Calculated properties

* amorphous InGaZnO4, Ga atom (bonded to 4 O; 3.27 Å from the defect) at interstitial H (charge -1; as a hydroxyl; nearest metals Zn at 2.4 Å, In at 2.6 Å, In at 2.6 Å, Zn at 2.8 Å and In at 3.2 Å): r2SCAN meta-GGA (remark: such values missed their lab check; a learned potential made the glass; it may ionize in a larger cell; metals trap two of the electrons, and in HSE06 such forms are almost never as stable as charge +1; includes a lasting rearrangement of the glass) ⁷¹Ga quadrupolar coupling constant C_Q 15.1 MHz, quadrupolar asymmetry 0.88